Computed values

compound, space group, system, functional, result
NbS, "P-6m2, no. 187", "(11-20) slab, 4.9 Å thick", WC, density of states within about 0.2 eV of the Fermi level 0.211 states/eV per atom
Pt2Pd4Si3, "Amm2, no. 38", -, SevenNet-l3i5 (machine-learned potential), bulk modulus 193 GPa